Within HISS, interstitial H next to interstitial N in monoclinic HfO2 (space group P21/c) (net spin 1 μB at charge +1 and 0 μB at charge 0, in a metastable form at charge 0) (remark: one charge is never the lowest (negative U); such barriers missed their lab check, and real ones can be far lower) is found to have a ΔEb for electron capture, q = +1 (classical, from potential energy curves along the configuration coordinate) of 0.93 eV and a Marcus-theory energy barrier to electron capture, initial charge +1 of 0.84 eV.